Computed values

[r²SCAN+rVV10 on r²SCAN geometries] additional Sn atom in porous low-k organosilicate (SiCOH) containing two CH3 groups for every three Si, mean over the most stable site of each cell (remark: not checked against measurements; the glass is a bond-switching model): (+/2+) level relative to the valence band maximum = 1.67 eV, (0/+) level relative to the valence band maximum = 2.91 eV
[HSE] zinc-blende ZnTe, Ge substituting for Zn, μ_tot(q = +2) = 0 μB, μ_tot(q = +1) = 1 μB: (+/2+) level relative to the valence band maximum = 0.54 eV, (+/2+) level's depth below the conduction band minimum = 1.71 eV
[dielectric-dependent range-separated hybrid r²SCAN] F_Te point defect in suspended monolayer 2H-MoTe2 (remark: the defect holds the carrier little better than the perfect sheet does; a charge is only barely stable; such values missed their lab check): (2-/-) level relative to the valence band maximum = 2.09 eV, (2-/-) level's depth below the conduction band minimum = -0.19 eV, CTL (-1/-2) w.r.t. vacuum = -3.31 eV
[HSE] monoclinic Ga2O3, O–H defect pair (O_i–H_i), μ_tot(q = +2) = 1 μB, μ_tot(q = +1) = 0 μB (remark: the pair isn't bound at some charges): (+/2+) level relative to the valence band maximum = 0.88 eV, (+/2+) level's depth below the conduction band minimum = 3.33 eV
[r²SCAN] zinc-blende GaAs (F-43m), Ga on As's site next to a vacancy of As, net spin 1 μB at charge -2 and 0 μB at charge -3, in a metastable form at charge -2 (remark: one charge is never the lowest (negative U); the same atoms are lower as another defect; this method missed its lab check): (3-/2-) level relative to the valence band maximum = 0.78 eV, (3-/2-) level's depth below the conduction band minimum = 0.17 eV
[HSE] baddeleyite-type HfO2, Cu–In defect pair (Cu_i–In_Hf), lowest-energy structure taken separately for each charge (remark: not checked against measurements): (0/+) level relative to the valence band maximum = 2.83 eV, pressure derivative of the (+1/0) level position above the valence-band maximum = -1 meV/GPa, pressure coefficient of the depth of the (+1/0) charge transition level below the conduction band edge = 2 meV/GPa
[HSE] 2H-MoSe2 (P6_3/mmc, hexagonal), Ir substituting for Mo (remark: spin-orbit coupling matters here, and is left out; less sure for a partly filled d or f shell; a lower state may be missing): (0/+) level relative to the valence band maximum = 0.54 eV, (0/+) level's depth below the conduction band minimum = 0.87 eV, (-/0) level relative to the valence band maximum = 1.15 eV, (-/0) level's depth below the conduction band minimum = 0.27 eV
[r²SCAN+rVV10 with HSE06 band edges] 1T-HfS2 (P-3m1, trigonal), Ba substituting for Hf: (0/2+) level relative to the valence band maximum = 0.63 eV, (0/2+) level's depth below the conduction band minimum = 1.23 eV
[HSE] low quartz (SiO2), Mg–Ga defect pair (Mg_Si–Ga_Si), lowest-energy structure taken separately for each charge (remark: not checked against measurements): (-/0) level relative to the valence band maximum = 2.44 eV
[HSE] bixbyite In2O3, Ag substituting for In, on In bonded to 6 O at 2.19 Å on average, magnetization 1 μB per cell at charge +1 and 0 μB per cell at charge 0, not the lowest-energy form at charge +1: (0/+) level relative to the valence band maximum = 0.73 eV, (0/+) level's depth below the conduction band minimum = 1.87 eV
[HSE] cubic CeO2, interstitial Pt atom (remark: a lower state may be missing; spin-orbit coupling matters here, and is left out; less sure for a partly filled d or f shell; r2SCAN misplaces the host's 4f levels; the host's gap may be too narrow; this method missed its lab check): (2+/4+) level relative to the valence band maximum = 1.83 eV, (2+/4+) level's depth below the conduction band minimum = 1.79 eV
[HSE] ferroelectric SrBi2Ta2O9, La substituting for Bi (remark: less sure for a partly filled d or f shell; the carriers may be the host's own; a charge may not be stable; the host's gap is unsure): (2+/4+) level relative to the valence band maximum = 0.99 eV, (2+/4+) level's depth below the conduction band minimum = 2.76 eV, (0/2+) level relative to the valence band maximum = 1.00 eV, (0/2+) level's depth below the conduction band minimum = 2.76 eV
[G₀W₀@r²SCAN + r²SCAN relaxation energies] B-Nb2O5, Pt substituting for Nb (remark: spin-orbit coupling matters here, and is left out; less sure for a partly filled d or f shell; a charge may not be stable; a lower state may be missing; the host's gap is unsure; a doubtful quasiparticle; not converged with the cell's size; not checked against measurements): (3-/2-) level relative to the valence band maximum = 3.91 eV
[HISS] ordered Hf0.5Zr0.5O2 (Pc, monoclinic), vacancy–Sc defect pair (Vac_O–Sc_Hf), on the O sublattice with 2 Hf and 1 Zr neighbours, average bond length 2.11 Å, total magnetization 1 μB for q = -2 and 0 μB for q = -3, in a metastable structure at q = -2 (remark: the pair isn't bound at some charges; this method missed its lab check): (3-/2-) level relative to the valence band maximum = 5.90 eV, (3-/2-) level's depth below the conduction band minimum = 0.59 eV
[DD-PBE0 on r²SCAN geometries] extra Ni atom in amorphous phosphosilicate with eight Si per P, mean over the most stable site of each cell (remark: not checked against measurements; the glass is a bond-switching model): (+/2+) level relative to the valence band maximum = 4.55 eV, (-/+) level relative to the valence band maximum = 6.73 eV
[HSE] baddeleyite (ZrO2), Ta–N defect pair (Ta_Zr–N_O), lowest-energy structure taken separately for each charge (remark: the pair may not be bound; its two charges lie on unlike sites or axes; not checked against measurements): (0/3+) level relative to the valence band maximum = 1.59 eV, pressure derivative of the (+3/0) level position above the valence-band maximum = -7 meV/GPa, pressure coefficient of the depth of the (+3/0) charge transition level below the conduction band edge = 3 meV/GPa
[HSE] beta-Si3N4, H–vacancy defect pair (H_i–Vac_N), 3-fold Si-coordinated N site, mean distance 1.73 Å, total magnetic moment 0 μB for q = +2 and 1 μB for q = +1 (remark: one charge is never the lowest (negative U)): (+/2+) level relative to the valence band maximum = 2.28 eV, (+/2+) level's depth below the conduction band minimum = 3.48 eV
[r²SCAN with HSE06 band edges] ordered Ga0.75Al0.25P (P-43m, cubic), Ba substituting for Ga, ordered phase of the alloy (remark: this method missed its lab check): (0/+) level relative to the valence band maximum = 0.35 eV, (0/+) level's depth below the conduction band minimum = 1.94 eV, (-/0) level relative to the valence band maximum = 1.09 eV, (-/0) level's depth below the conduction band minimum = 1.20 eV
[HISS] tetragonal rutile SnO2, Mn substituting for Sn, μ_tot(q = +1) = 4 μB, μ_tot(q = 0) = 3 μB (remark: this method missed its lab check): (0/+) level relative to the valence band maximum = 0.93 eV, (0/+) level's depth below the conduction band minimum = 3.13 eV
[HSE] cubic BAs, I substituting for As: (+/2+) level relative to the valence band maximum = 0.97 eV, (+/2+) level's depth below the conduction band minimum = 0.86 eV, (0/+) level relative to the valence band maximum = 1.49 eV, (0/+) level's depth below the conduction band minimum = 0.34 eV
[HSE] ordered Mg0.25Zn0.75Se (P-43m, cubic), Ge substituting for Se, ordered phase of the alloy (remark: the host's gap may be too narrow): (0/+) level relative to the valence band maximum = 0.87 eV, (0/+) level's depth below the conduction band minimum = 1.77 eV, (-/0) level relative to the valence band maximum = 1.54 eV, (-/0) level's depth below the conduction band minimum = 1.09 eV
[DD-r²SCAN] w-AlN, vacancy–S defect pair (Vac_N–S_N), lowest-energy structure taken separately for each charge (remark: not checked against measurements): (0/+) level relative to the valence band maximum = 4.74 eV, pressure derivative of the (+1/0) level position above the valence-band maximum = 8 meV/GPa, pressure coefficient of the depth of the (+1/0) charge transition level below the conduction band edge = 36 meV/GPa
[r²SCAN with HSE06 band edges + a hydrogenic model with r²SCAN's band mass] Zn4SeS3 (P-43m), I on Se's site, an ordered alloy (remark: the host's gap may be too narrow; this method missed its lab check): (0/+) level relative to the valence band maximum = 3.00 eV, (0/+) level's depth below the conduction band minimum = 0.03 eV
[HSE] cubic diamond (C), H–Mg defect pair (H_i–Mg_C), lowest-energy structure taken separately for each charge (remark: the spin is unsure): (0/+) level relative to the valence band maximum = 1.16 eV, pressure derivative of the (+1/0) level position above the valence-band maximum = -2 meV/GPa, pressure coefficient of the depth of the (+1/0) charge transition level below the conduction band edge = 7 meV/GPa